Computed values

Within PBE0-D3(BJ)/SMD//B3LYP-D4, the aqueous cleavage of the Ge-O bond of GeH2(SiH3)-OH (a cluster model of SiGe) by HF (3 further explicit waters, etchant at 1 mol/L, associative path) (remark: this method missed its lab check; no saddle was found, so a constrained structure stands in for it) is found to have a Gibbs energy at 25 °C of the second transition state, where the germanium–oxygen bond breaks, referenced to infinitely separated reactants of 19.5 kJ mol⁻¹.
A Br atom (bonded to 2 Ru and Al of the surface; one of 2 alike) of reacted SiBr4 (split into BrSi (on Ru), 2 × Br (on Al and Ru) and Br (on Ru)) on bare RuAl(110) surface (coverage 1.00 per nm²) was studied in r²SCAN on r²SCAN+rVV10 geometries (remark: other products may be lower), where its atoms-in-molecules (AIM) charge on Br in the ground state equals -0.45 e, its Bader charge on Br in the core-hole state, including the charge of the hole equals -0.01 e and its core-hole-induced increase in the adsorbate's Bader electron count (overestimates CT) equals 0.67.
Within GGA-PBEsol, zinc blende AlN with Sc on 29.2% of the cation sites (stress-free, one quasi-random Al34Sc14N48 cell) (remark: not checked against measurements) is found to have an energy relative to the wurtzite phase of 100.0 meV per formula unit.
Within scalar-relativistic Hartree-Fock, a two-atom system of uncharged K and Mo in free space (lowest electronic state found, spin-unrestricted) (remark: unlike r2SCAN's) is found to have a 2M_S at R = 1.4 Å of 5, a 2M_S at R = 1.5 Å of 5 and a 2M_S at R = 1.6 Å of 5.